Compound; System; Functional; Remark; Result
gas-phase reaction B(NEt2)3 + H2S → B(NEt2)2(SH) + HNEt2; -; r²SCAN-D4//PBE0-D3(BJ); not checked against measurements; reaction enthalpy ΔH_r at T = 298 K 16.2 kJ/mol
gas-phase reaction Zr(vinyl)(OMe)3 → ZrH(OMe)3 + C2H2; -; ωB97M(2)//PBE0-D3(BJ); not checked against measurements; reaction enthalpy ΔH_r at T = 298 K 171.8 kJ/mol
gas-phase reaction HiPr-amd → CH3CH(CH3)NC(CH3)NC(CH3)CH3 + H2; HiPr-amd: N,N'-diisopropylacetamidine; r²SCAN+rVV10//PBE0-D3(BJ); not checked against measurements; reaction enthalpy Δ_rH at T = 298 K 99.6 kJ/mol
gas-phase reaction BiF3 + NH3 → BiF2(NH2) + HF; -; r²SCAN-D4//PBE0-D3(BJ); not checked against measurements; reaction enthalpy ΔH_r at T = 298 K 63.6 kJ/mol
gas-phase reaction GeMe3(NiPr2) → GeMe3(NHiPr) + propene; -; r²SCAN-D4//PBE0-D3(BJ); not checked against measurements; reaction enthalpy ΔH_r at T = 298 K 56.5 kJ/mol
gas-phase reaction HfCp2Cl2 + HF → HfCpFCl2 + CpH; -; ωB97M(2)//PBE0-D3(BJ); not checked against measurements; reaction enthalpy ΔH_r at T = 298 K -16.1 kJ/mol
vapor-phase ligand metathesis of TiBr₄ with SiH₂Cl₂ giving TiBr₃Cl and SiH₂BrCl; -; PBE0-D3(BJ)//ωB97X-D3(BJ); not checked against measurements; enthalpy change of the reaction at 298 K 5.0 kJ/mol
vapor-phase ligand metathesis of WO₂Cl₂ with AlI₃ giving WO₂ClI and AlClI₂; -; r²SCAN-D4//ωB97X-D3(BJ); not checked against measurements; enthalpy change of the reaction at 298 K -5.8 kJ/mol